DFT results

DFT-PBEsol predicts that the (010) surface of La6GeSe5 [C2/m] (6.4 Å film) has an electronic density of states near the Fermi level (within about 0.2 eV) of 0.424 states/eV per atom. DFT-PBEsol gives a (100) slab of monoclinic InTa4 [C2/m] (20.3 Å film) an electronic density of states near the Fermi level (within about 0.2 eV) of 1.031 states/eV per atom. DFT-r2SCAN gives L10 CuAu [P4/mmm] an electronic density of states near the Fermi level (within about 0.2 eV) of 0.289 states/eV per atom. v2-sregTM predicts that a (110) slab of tetragonal InAu2Mg3 [P4/mmm] (9.4 Å film) has an electronic density of states near the Fermi level (within about 0.2 eV) of 0.376 states/eV per atom. DFT-PBEsol gives a (11-20) slab of rhombohedral Sn2Ca [R-3m] (11.1 Å film) an electronic density of states near the Fermi level (within about 0.2 eV) of 0.676 states/eV per atom. DFT-PBEsol predicts that a (010) slab of monoclinic AlZn2Ba2 [C2/m] (4.9 Å film) has an electronic density of states near the Fermi level (within about 0.2 eV) of 0.838 states/eV per atom. r²SCAN+SOC predicts that a (100) slab of tetragonal IrZrBa [P4/nmm] (11.7 Å film) has an electronic density of states near the Fermi level (within about 0.2 eV) of 1.145 states/eV per atom. mBEEF gives a (110) slab of cubic MoV [Fd-3m] (10.8 Å film) an electronic density of states near the Fermi level (within about 0.2 eV) of 0.975 states/eV per atom. DFT-r2SCAN predicts that MoPd2 [Cmcm] has an electronic density of states near the Fermi level (within about 0.2 eV) of 0.530 states/eV per atom. GAM gives the (100) surface of SrAu2Zn2 [P4/nmm] (9.0 Å film) (remark: doubtful: the k-mesh, or the interpolation on it, may be too coarse) an electronic density of states near the Fermi level (within about 0.2 eV) of 0.445 states/eV per atom. DFT-PBEsol gives tetragonal AlRu4Ti3 [I4/mmm] an electronic density of states near the Fermi level (within about 0.2 eV) of 0.381 states/eV per atom. MS1 predicts that Ir3Ga2Al [P4/mmm] has an electronic density of states near the Fermi level (within about 0.2 eV) of 0.379 states/eV per atom. SOGGA gives the (10-11) surface of Cu2SnP2 [P-3m1] (11.8 Å film) an electronic density of states near the Fermi level (within about 0.2 eV) of 0.425 states/eV per atom. DFT-HSE06 predicts that a (100) slab of tetragonal Ga2Ca2Sr [I4/mmm] (14.5 Å film) has an electronic density of states near the Fermi level (within about 0.2 eV) of 0.591 states/eV per atom. DFT-PBEsol gives tetragonal GaAg2BaGe [P4/nmm] (remark: doubtful) an electronic density of states near the Fermi level (within about 0.2 eV) of 0.495 states/eV per atom. HSE12s predicts that monoclinic RuSrSi2 [P21/m] has an electronic density of states near the Fermi level (within about 0.2 eV) of 0.349 states/eV per atom.